First-principles data

PBE run on PbSiGe2 in P-4m2 (remark: doubtful: it includes the strain energy of another functional's geometry) finished: formation enthalpy = 0.23 eV atom⁻¹
optB88-vdW run on Na6ZnSn2 in C2/m finished: formation enthalpy = -0.21 eV atom⁻¹
MACE-MPA-0+D3(BJ) (machine-learned potential) run on Mg3CdZn4O8 in Pm finished: formation enthalpy = -1.99 eV atom⁻¹
SevenNet-0 (machine-learned potential) run on Pb2Hg2SeSTe2 in Pmm2 finished: formation enthalpy = -0.26 eV atom⁻¹
PBEsol run on TiNbN2 in P4/mmm finished: formation enthalpy = -1.58 eV atom⁻¹
SevenNet-l3i5 (machine-learned potential) run on Zn4S3Se in P3m1 finished: formation enthalpy = -0.78 eV atom⁻¹
PBE+D3 run on SbPF10 in P-1 (remark: doubtful: it includes the strain energy of another functional's geometry) finished: formation enthalpy = -2.31 eV atom⁻¹
WC run on V5B2Si in I4/mcm (remark: doubtful: it includes the strain energy of another functional's geometry) finished: formation enthalpy = -0.71 eV atom⁻¹
PET-MAD-S 1.6+D3(BJ) (machine-learned potential) run on PbCaF4 in R-3m finished: formation enthalpy = -3.43 eV atom⁻¹
PET-OMAD-S+D3(BJ) (machine-learned potential) run on ZnSe in P4/nmm finished: formation enthalpy = -0.45 eV atom⁻¹; vs observed: ZnSe (α, F-43m): formation enthalpy -157.8 kJ/mol (298.15 K, second-law evaluation, uncertainty 13, torsion-effusion vapour pressure)
revTPSS run on TaMo2GeSi5 in Cm (remark: doubtful: it includes the strain energy of another functional's geometry) finished: formation enthalpy = -0.55 eV atom⁻¹
LDA+SOC run on Ti3Ta2Cu5 in P3m1 (remark: doubtful: it includes the strain energy of another functional's geometry) finished: formation enthalpy = 0.18 eV atom⁻¹
optB88-vdW run on RuCoNiSi6 in P3m1 (remark: doubtful: it includes the strain energy of another functional's geometry) finished: formation enthalpy = -0.27 eV atom⁻¹
PBEsol run on Ba3AlNbO7 in I4mm finished: formation enthalpy = -2.95 eV atom⁻¹
RPBE run on CsAlF4 in I-4m2 finished: formation enthalpy = -3.19 eV atom⁻¹
r2SCAN+rVV10 run on Hg5SeTe4 in R3m (remark: doubtful: it includes the strain energy of another functional's geometry) finished: formation enthalpy = -0.16 eV atom⁻¹
PBEsol run on SnWO5 in Pmn2_1 (remark: doubtful: it includes the strain energy of another functional's geometry) finished: formation enthalpy = -1.83 eV atom⁻¹
PBE run on In2NSb in P-4m2 finished: formation enthalpy = 0.29 eV atom⁻¹
vdW-DF-cx run on NbZr4N5 in Immm (remark: doubtful: it includes the strain energy of another functional's geometry) finished: formation enthalpy = -2.03 eV atom⁻¹
PBEsol run on PtNiCu4Ga4 in P4mm finished: formation enthalpy = -0.15 eV atom⁻¹
revTPSS run on rock-salt GeSe (remark: doubtful: it includes the strain energy of another functional's geometry) finished: formation enthalpy = -0.25 eV atom⁻¹; vs observed: GeSe (Pnma): formation enthalpy -50.3 kJ/mol (298.15 K, fluorine combustion calorimetry)
PBE run on TiWCo6 in P4/mmm finished: formation enthalpy = -0.19 eV atom⁻¹
PBE run on Cd4GeS6 in Cc finished: formation enthalpy = -0.59 eV atom⁻¹
SevenNet-l3i5 (machine-learned potential) run on PbZnSeTe in P3m1 finished: formation enthalpy = -0.41 eV atom⁻¹